Calculated properties

According to BLYP, Ru substituting for Sn in Cu2HgSnTe4 [I-42m] (1 in 4) (remark: doubtful: it includes the strain energy of another functional's geometry) has a substitution energy of 1.50 eV.